Calculated properties

LAK on r2SCAN geometries predicts that 4H-SiC:Sb (P63mc, [Sb] = 3.0×10²¹ cm⁻³, 6.25% of C sites) (periodically repeated neutral dopants, h site coordinated by 4 Si, r2SCAN lattice constants of the pristine host, site symmetry 3m, no SOC) (remark: not checked against measurements; another form is close in energy, and other methods may prefer it; the valence band edge is ill-defined) has a calculated mean energy of the lowest minority-spin Sb p level in the gap (above the valence band edge) of 0.00 eV, a calculated bottom of the lowest minority-spin Sb p level in the gap (above the valence band edge) of -0.72 eV, a calculated top of the lowest minority-spin Sb p level in the gap (above the valence band edge) of 0.43 eV, a filling of the lowest minority-spin Sb p level in the gap of 100 % and a share on Sb of the lowest minority-spin Sb p level in the gap of 37 %.

ωB97M-V//ωB97X-D3(BJ) gives the gas-phase dissociation MoH2Cl4⁻ (rearranged) → MoHCl4⁻ + H (remark: not checked against measurements; unsure, as CCSD(T) disagrees) a dissociation energy at 0 K of 2.09 eV.

r2SCAN-D4//PBE0-D3(BJ) gives the gas-phase reaction CH3C(O)NCH2 → CH2CO + CH2NH (remark: not checked against measurements) a reaction enthalpy at 298 K of 119.5 kJ/mol.

r2SCAN predicts that an O atom (bonded to 1 In, 1 Ga and 1 Zn; 3.55 Å from the defect) at an O vacancy holding one H (charge -1; as H on metal; the missing O was bonded to 1 In, 2 Ga and 1 Zn; nearest metals Ga at 1.6 Å, In at 1.8 Å, Ga at 2.1 Å, Zn at 2.6 Å and Zn at 3.6 Å) in a-InGaZnO (In:Ga:Zn = 1:2:1) (remark: such values missed their lab check; a learned potential made the glass; metals trap two of the electrons, and in HSE06 such forms are almost never as stable as charge +1; the sign means little, as η is near 1) has a quadrupole coupling C_Q of ¹⁷O of -4.20 MHz and a field-gradient asymmetry η of 0.99.

r2SCAN+rVV10 predicts that the reaction Si-O + HF → Si-F + H-O of one molecule with one Si-O bond in borosilicate glass with an atomic ratio B:Si = 4:15 (modeled as Si30B8O72) (local geometry of one site selected for a low transition state: Si–O 1.62 Å, Si–O–Si 130°, 4 O nearest neighbours at the attacked Si, 2 Si at the leaving O) (remark: the glass is a bond-switching model; the attacked bond doesn't fully break) has a calculated gap of the cell at Γ (at the transition state) of 6.21 eV and a calculated gap of the cell at Γ (in the product) of 6.08 eV.

r2SCAN predicts that the calcium adatom on a (010)-oriented, Ca-terminated surface of CrB-structure CaSi (non-reconstructed surface, lowest-γ termination) (remark: not checked against measurements; uses lower magnetic states in which it wasn't relaxed) has a Vineyard attempt frequency (across [001]) of 3.5 THz and a magnitude of the saddle's imaginary frequency (across [001]) of 1.2 THz.

RPBE//rev-vdW-DF2 predicts that CH2NH adsorbed on Si-terminated NiSi2(111) (remark: the same calculation in rev-vdW-DF2 missed its lab check on binding energies) has a harmonic free energy of adsorption at 10 Pa (200 °C) of 0.52 eV, a harmonic free energy of adsorption at 10 Pa (300 °C) of 0.78 eV and a harmonic free energy of adsorption at 10 Pa (400 °C) of 1.04 eV.

HSEsol predicts that V_Ge–H_i in tetragonal germanium oxide (ground-state structure at each charge state q) (remark: not checked against measurements) has a relaxation volume (charge -3, Fermi level at the valence band top) of 6.9 Å³, a relaxation volume (charge -3, Fermi level at the conduction band bottom) of -18.0 Å³, a slope of the formation energy with tensile biaxial strain in the (001) plane (charge -3, Fermi level at the valence band top) of -236 meV/% and a slope of the formation energy with tensile strain under uniaxial stress along [100] (charge -3, Fermi level at the valence band top) of -62 meV/%.

r2SCAN+rVV10 with HSE06 band edges predicts that Cr on Bi's site in rhombohedral Bi2Te3 in R-3m (in the growth that favours it most, with chemical potentials relative to the elements of -0.48 eV for Cr and -0.01 eV for Bi) (remark: the defect may not keep this charge in a larger cell; not checked against measurements) has a formation energy with Fermi level at valence band top (charge -2) of 2.39 eV.

ωB97M-V//ωB97X-D3(BJ) predicts that gas-phase elimination of an atomic chlorine anion from SnClI2⁻ to leave SnI2 (remark: not checked against measurements) has a dissociation energy at 0 K of 2.51 eV.

PBEsol gives the 4-formula-unit SrTiO3 perovskite supercell with 3 Ba substituted for Sr (lowest arrangement found, (111) film clamped to the lattice of SrRuO3, space group Pm) (remark: not checked against measurements; for one orientation of the dopants) a lowest zone-center optical phonon (20-atom cell, no LO-TO splitting) of 100 cm-1 and a highest zone-center optical phonon (20-atom cell, no LO-TO splitting) of 800 cm-1.

rev-vdW-DF2 predicts that SiBr2CH3 adsorbed on Si-terminated tetragonal WSi2(112) (remark: some starts fell apart, so it may be short-lived) has a net Bader charge on the adsorbate of -0.14 e, a work function change on adsorption (one adsorbate per 1.24 nm²) of 0.07 eV and a highest harmonic wavenumber of the adsorbate of 3035 cm-1.

r2SCAN on HSE06 geometries predicts that Ge_Si–H_i in beta-trisilicon tetranitride (0 charge state, S = 1/2, symmetry close to Cs) (remark: this charge is never the stable one) has a net spin on all the Ge atoms of 0.50 electrons, a net spin on all the H atoms of 0.00 electrons, a net spin on all the N atoms of 0.48 electrons and a net spin on all the Si atoms of 0.02 electrons.

harmonic transition-state theory on rev-vdW-DF2 gives the reaction Rh(acac)(cod)* → Rh(cyclo[CH2CH2CHCHCH2CHCHCH])(acac)* + H* on Rh(111) precovered with 2.5 CH3 per nm² (1.57 nm² cell, acac: acetylacetonate, cod: 1,5-cyclooctadiene) (remark: this method missed its lab check on clean surfaces' barriers; the search may have missed a lower arrangement of the layer; any barrier to entering the layer is left out; may be too fast, as any rise to the separated fragments isn't counted) a log10 of the reaction probability per collision from the gas (300 °C, if the layer doesn't block it) of 0.0.

r2SCAN+rVV10 gives the reaction S(g) → S(surface) on S-covered Al(111) at a coverage of 1.2 S atoms/nm², starting from the clean surface (0.83 nm² surface cell) (remark: this method missed its lab check) a mean reaction energy (from zero up to this coverage) of -5.18 eV.

r2SCAN+rVV10 gives the reaction OH* + CF3C2H4SH → C3H4F3S* + H2O on methylated a-SiO2 slab modeling SiOCH, bearing 2.8 Si-CH3 groups and 1.4 OH groups per nm² (1.45 nm² supercell) (remark: one patch of a glass that a learned potential made; the slab may have a lower form) a length of the new Si-S bond in the product of 2.11 Å.

rev-vdW-DF2 predicts that the band of the symmetric stretch of H bonded to two Ga (mixed with the antisymmetric stretch of H bonded to two Ga; one mode per cell) at the reacting site after the step H2(g) → H* + H* (at an adatom and the nearest rest atom (bare Ga and bare Ga)) on clean GaN(0001)-2×2 with Ga adatoms (1.0 nm² cell) (remark: not checked against measurements; the product may have lower forms) has an infrared intensity (per cell, field normal to the surface) of 1.1 km/mol.

r2SCAN gives mitrofanovite Pt3Te4 in R-3m, No. 166 (r2SCAN-optimized geometry) (remark: without dispersion, so weakly bound layers or chains may lie too far apart) a mean Fermi velocity of 7.32 ×10⁵ m/s.

LAK on r2SCAN geometries gives an O atom (bonded to 1 In and 3 Zn; 3.55 Å from the defect) at interstitial H (charge +1; as a hydroxyl; nearest metals Zn at 2.4 Å, Zn at 2.6 Å, Zn at 2.9 Å, In at 2.9 Å and In at 3.4 Å) in amorphous In-Ga-Zn oxide (In:Ga:Zn = 1:1:2) (remark: such values missed their lab check; a learned potential made the glass; the sign means little, as η is near 1) a quadrupole coupling C_Q of ¹⁷O of 1.13 MHz.

HSE06 on r2SCAN geometries gives an O atom (bonded to 1 Ga and 2 Zn; 3.10 Å from the defect) at an O vacancy holding one H (charge +1; as H on metal; the missing O was bonded to 2 Ga and 2 Zn; nearest metals Zn at 1.6 Å, Zn at 1.9 Å, Ga at 3.1 Å, Zn at 3.1 Å and Ga at 3.2 Å) in amorphous oxide of Ga and Zn in the atomic ratio 1:1 (remark: such values missed their lab check; a learned potential made the glass; includes a lasting rearrangement of the glass) a quadrupole coupling C_Q of ¹⁷O of 4.07 MHz.

r2SCAN predicts that an unsupported nanowire of diameter 0.49 nm with its axis along [111], made of Ta (tantalum metal) in Im-3m, No. 229 (3 atoms per unit cell) (remark: magnetic here, unlike the bulk, perhaps spuriously) has a mean change in bond length on relaxing from the ideal cut of -6.7 % and a largest distance between nuclei across the wire of 2.4 Å.

r2SCAN predicts that an O atom (bonded to 4 In; 3.39 Å from the defect) at an O vacancy (charge 0; the missing O was bonded to 3 In and 1 Ga; nearest metals In at 1.9 Å, In at 2.2 Å, In at 2.5 Å, Ga at 3.1 Å and Ga at 3.5 Å) in amorphous In-Ga oxide (In:Ga = 3:1) (remark: not checked against measurements; a learned potential made the glass; it may ionize in a larger cell; includes a lasting rearrangement of the glass; with the core hole its sign may differ) has an initial-state O 1s binding-energy shift (relative to its element's mean in the defect-free film) of -0.28 eV and an initial-state O 1s binding-energy shift (relative to the same atom without the defect) of -0.08 eV.

B3LYP-D4/C-PCM with no outer waters gives the [BaF(OH)(H2O)7] species in an aqueous medium (distorted tricapped trigonal prismatic, singlet) a O-H bond length of the most positive H of 0.970 Å, a zero-point energy of 461.9 kJ/mol and a coordination number of Ba of 9.

r2SCAN+rVV10 predicts that single Sc adatom on a free-standing pristine GaS monolayer (remark: not checked against measurements; the highest hop lies on one face, not in the crossing; a lower state that displaces an atom of the sheet isn't counted) has a barrier to pass through the sheet from its deepest site of 1.46 eV.